Calculated properties

beta-Ga2O3 (C2/m), Al on Ga's site next to a vacancy of Ga, charge -1, spin 1, on the Ga site with 4 O at a mean 1.84 Å and the Ga site with 4 O at a mean 1.84 Å, about C2h symmetry, nucleus: Ga with 6 O at 1.92 to 2.11 Å, 3.46 Å from the atom with the most spin, mean of 2 alike / HSE06 hybrid DFT (remark: the isotropic part lacks core polarization) / ⁶⁹Ga A-tensor eigenvalue of least magnitude -0.66 MHz / ⁶⁹Ga principal hyperfine coupling constant (second largest in magnitude) -1.16 MHz / gallium-69 hyperfine parameter along the principal axis of strongest coupling -1.41 MHz
gallium(III) nitride, Mn dopant on a Ga site, charge +2, spin 1, about C3v symmetry, nucleus: Ga with 4 N at 1.94 to 1.96 Å, 5.53 Å from the atom with the most spin, mean of 6 alike / HSE06 hybrid DFT (remark: the isotropic part lacks core polarization) / ⁶⁹Ga A-tensor eigenvalue of least magnitude 0.71 MHz / ⁶⁹Ga principal hyperfine coupling constant (second largest in magnitude) 0.78 MHz / gallium-69 hyperfine parameter along the principal axis of strongest coupling 1.17 MHz